First-principles data

crystal & symmetry & case & functional & remark & WF [eV] \\
\hline
ordered Sc0.8In0.2N & C2/m & (100) facet, film 9.2 angstroms in thickness & PBE & - & 3.13 \\
ordered W0.5Mo0.5 & - & film, in (001) orientation,, around 10 Å thick, {211} surface in the parent cubic setting, substitutional Nb on the outermost W sites & PBEsol & - & 3.71 \\
Rb2SbCl6 & - & (111) film, about 12 Å thick, with Cs for the outermost Rb & WC & - & 4.89 \\
HfSeTe & P3m1 & 2D slab, 3-layer & PBE+D3(BJ) & doubtful & 4.85 \\
lithium vanadium oxide LiVO2 & R-3m & (11-20) facet, film 5.5 angstroms in thickness & AM05 & - & 3.14 \\
MnFe2Co & P4mm & (110) surface, 8.0 Å film & PBE & - & 4.74 \\
tungsten arsenide WAs & P6_3mc & (10-10) facet, film 5.2 angstroms in thickness & PBE & - & 4.73 \\
MgIr2Si & Fm-3m & (110) surface, 8.4 Å film & r²SCAN & - & 4.53 \\
CSi2 & P3m1 & (11-20) facet, film 4.8 angstroms in thickness & PBEsol & - & 5.15 \\
CSi3 & R3m & (11-20) facet, film 16.5 angstroms in thickness & LDA & - & 4.87 \\
intermetallic NaGa4 & - & film, in (100) orientation,, ~8 Å thick & r²SCAN & - & 3.94 \\
intermetallic CaAg & Cmcm & (010) facet, film 17.1 angstroms in thickness & r²SCAN & - & 2.72 \\